Calculated properties

| Crystal | Symmetry | Case | Theory | Remark | Result |
|---|---|---|---|---|---|
| a-In-Ga-Zn-O (In:Ga:Zn = 1:3:2) containing an H_i defect | - | 168-atom supercell, sample 3 | r²SCAN + transition-state theory | a learned potential made the glass; the activation energy is too high, to judge by measurements | log10(D [cm²/s]) (q = +1, T = 100 °C) -23.6; log10(D [cm²/s]) (q = +1, T = 200 °C) -19.0; log10(D [cm²/s]) (q = +1, T = 300 °C) -15.9; log10(D [cm²/s]) (q = +1, T = 400 °C) -13.8 |
| trivalent Si (one dangling bond, neighbors Ge, O and Si) near the interface between SiO2 and (001)-oriented Si0.5Ge0.5 epitaxially strained to Si | - | 0.7 Å into the Si0.5Ge0.5 from interface 2, total charge 0, reaction: Si• + H2 → Si-H + H | RPBE | one path at one site in one model; the released atom ends up bonded, not free; the same calculation in HSE06 missed its lab check | Ea (forward) 0.33 eV |
| MgO | Fm-3m | C on O's site, in its lowest form at each charge | HSE06 | the supercell may bias an open shell's anisotropy; not checked against measurements | lowest diagonal component of the elastic dipole tensor in its principal axes, for charge state -1 and a Fermi level at the valence band edge (positive if it swells the crystal) 6.2 eV; middle eigenvalue of the elastic dipole tensor, charge state -1, EF at the valence band maximum (positive for lattice expansion) 12.2 eV; largest principal elastic dipole component, q = -1, Fermi level referenced to and set at the VBM (positive sign for lattice dilation) 12.2 eV |
| gaseous In(OiPr)2⁻ | - | singlet, anion of: diisopropoxoindium | ωB97X-D3(BJ) | - | Hirshfeld partial charge on indium 0.07 e; least positive Hirshfeld charge on one isopropoxo ligand -0.56 e; most positive Hirshfeld charge on one isopropoxo ligand -0.51 e |
| gaseous Mo(PhEt)(CO)2 | - | name: dicarbonyl(ethylbenzene)molybdenum | ωB97X-D3(BJ) | - | ZPE correction 4.805 eV |
| isolated neutral Rb–I atom pair | - | best candidate found for the electronic ground state | scalar-relativistic r²SCAN | - | excitation energy from the lowest to the next electron configuration found at 1.6 Å 0.58 eV; excitation energy from the lowest to the next electron configuration found at 1.8 Å 0.83 eV |
| B-Nb2O5 | C2/c | interstitial H | r2SCAN | a lower state may be missing | unpaired electron number in the q = +1 state 0.0; unpaired electron number in the q = 0 state 1 |
| dried a-SiO2 with strained, exposed Si atoms and 1.4 free OH groups per nm² | - | C atom (bonded to 2 H and 2 C; the higher in binding energy of 2 such) of intact adsorbed BuSH, surface coverage 0.69 nm⁻² | r²SCAN on r²SCAN+rVV10 geometries | one small patch, and a learned potential made the glass; the surface is metastable, as it has a lower form | ground-state Bader charge of C 0.05 e; Bader charge on core-ionised C, counting the hole's positive charge -1.05 e; increase in the adsorbate's Bader electron population with the core hole (an overestimate of the charge transfer) 0.09 |
| metathesis reaction WF6 + AlH3 → WHF5 + AlH2F in the gas phase | - | - | transition-state theory with Eckart tunneling on PW6B95-D3(BJ)//ωB97X-D3(BJ) | not checked against measurements; overstated, as the saddle lies below the reactants; the pair may be trapped as a complex | log10 k at 100 °C (high-pressure limit, k in cm³ molecule⁻¹ s⁻¹) -12.5; log10 k at 200 °C (high-pressure limit, k in cm³ molecule⁻¹ s⁻¹) -12.5; log10 k at 300 °C (high-pressure limit, k in cm³ molecule⁻¹ s⁻¹) -12.4; log10 k at 400 °C (high-pressure limit, k in cm³ molecule⁻¹ s⁻¹) -12.3 |
| [ZnCl(H2O)5]⁺(aq) ⇌ [ZnCl(OH)(H2O)2](aq) + 2 H2O + H⁺(aq) | - | - | PBE0-D3(BJ)/SMD//B3LYP-D4 with 12 explicit outer waters | the same calculation in ωB97M-V/SMD missed its lab check; the method's mean absolute error on like measurements is 2.2 log units | −log₁₀ Ka (T = 25 °C) 2.4 |
| CCCC* → CCC* + C* on Al-terminated RuAl(100) | - | - | harmonic transition-state theory on rev-vdW-DF2 | this method missed its lab check on barriers | log10 of the rate constant of the forward reaction in s⁻¹ at 200 °C -8.0; log10 of the rate constant of the forward reaction in s⁻¹ at 300 °C -4.3; log10 of the rate constant of the forward reaction in s⁻¹ at 400 °C -1.7; log10 of the reverse reaction rate per site in s⁻¹ at unit coverages and 300 °C 5.4 |
| 2H-MoSe2 (P63/mmc) containing 2.0×10²¹ cm⁻³ substitutional Ta_Mo defects (12.5% of Mo sites) | - | bulk layered crystal, periodic array of neutral dopants, at the undoped r2SCAN+rVV10 lattice, site symmetry -6m2 | r²SCAN+rVV10 | not checked against measurements | ⟨dNN⟩ around Ta 2.554 Å; Ta off-center displacement 0.00 Å; mean nearest-neighbour distance at the substitution site in the pristine host 2.530 Å |
| gas-phase dissociative ionization e⁻ + InMeI2 → InI2⁺ + CH3 + 2 e⁻ | - | - | PBE0-D3(BJ)//ωB97X-D3(BJ) | not checked against measurements | thermodynamic threshold (T = 0 K) 9.81 eV |
| HfZrO4 | Pc | K migration by the interstitial mechanism, an ordered alloy, path: the lowest for long-range travel along one line, charge +1 | r2SCAN | a rival form or path lies close; not checked against measurements | migration energy Em at ΔV/V0 = -1.5% (hydrostatic) 1.685 eV; migration energy Em at ΔV/V0 = +1.5% (hydrostatic) 1.615 eV; hopping barrier for (001) biaxial strain of -2% 1.517 eV; hopping barrier for (001) biaxial strain of +2% 1.849 eV; diffusion barrier under uniaxial [100] loading, strain -1% 1.599 eV; diffusion barrier under uniaxial [100] loading, strain +1% 1.706 eV |
| zinc-blende InP | F-43m | P on In's site next to interstitial H, in its lowest form at each charge | HSE06 | - | lowest diagonal component of the elastic dipole tensor in its principal axes, for charge state +1 and a Fermi level at the valence band edge (positive if it swells the crystal) -4.7 eV; middle eigenvalue of the elastic dipole tensor, charge state +1, EF at the valence band maximum (positive for lattice expansion) -4.7 eV; largest principal elastic dipole component, q = +1, Fermi level referenced to and set at the VBM (positive sign for lattice dilation) 6.1 eV |
| (01-12) surface of InF3 | - | ligand transfer F* + SiCl4 → Cl* + SiFCl3, which hands Cl to a top In atom (originally bonded to 6 F), 1.17 nm^2 surface supercell | transition-state theory on r²SCAN+rVV10 | this method missed its lab check on barriers | common logarithm of the reaction frequency per free site in s⁻¹ at 150 °C, gas supplied at 1 Torr 2.0; common logarithm of the reaction frequency per free site in s⁻¹ at 250 °C, gas supplied at 1 Torr 1.9; common logarithm of the reaction frequency per free site in s⁻¹ at 350 °C, gas supplied at 1 Torr 1.9; lg(k/s⁻¹) at 150 °C, reactant already adsorbed 8.2; lg(k/s⁻¹) at 250 °C, reactant already adsorbed 8.9; lg(k/s⁻¹) at 350 °C, reactant already adsorbed 9.5 |